r2SCAN+rVV10 gives the ligand transfer F* + SnCl4 → Cl* + SnFCl3, which hands Cl to a top Sc atom (originally bonded to 5 F) on ScF3(100) at its fivefold site (1.62 nm² cell) a length of the new Cl-Sc bond in the product of 2.66 Å.
PBEsol predicts that one adsorbed Mg atom on an W(211) substrate (remark: the same calculation in r2SCAN+rVV10 missed its lab check on metal adatoms) has an adsorption energy from the free atom (negative if bound) of -2.720 eV.
HSE06 predicts that a N–Y defect pair (N_O–Y_Hf) in ferroelectric orthorhombic HfO2 (lowest-energy configuration for each charge state) (remark: the supercell may bias an open shell's anisotropy; not checked against measurements) has a transition level above the valence band top at a hydrostatic volume change of -1.5% (+2/+1) of 1.787 eV, a transition level above the valence band top at a hydrostatic volume change of +1.5% (+2/+1) of 1.802 eV, a transition level above the valence band top at -2% biaxial strain in the (001) plane (+2/+1) of 1.688 eV, a transition level above the valence band top at +2% biaxial strain in the (001) plane (+2/+1) of 1.927 eV, a transition level above the valence band top at -1% strain under uniaxial stress along [100] (+2/+1) of 1.757 eV and a transition level above the valence band top at +1% strain under uniaxial stress along [100] (+2/+1) of 1.827 eV.
HSE06 on r2SCAN geometries gives an O atom (neighbours In at 2.05 Å (which has 5 O), In at 2.07 Å (6 O), In at 2.13 Å (6 O); 3.35 Å from the defect) at an O vacancy holding one H (charge +1; as H on metal; the missing O was bonded to 2 In and 1 Ga; nearest metals Ga at 2.0 Å, In at 2.3 Å, In at 2.7 Å, Zn at 3.7 Å and Ga at 3.8 Å) in a-InGaZnO (In:Ga:Zn = 10:1:1) (remark: such values missed their lab check; a learned potential made the glass) a quadrupole coupling C_Q of ¹⁷O of 6.05 MHz and a field-gradient asymmetry η of 0.45.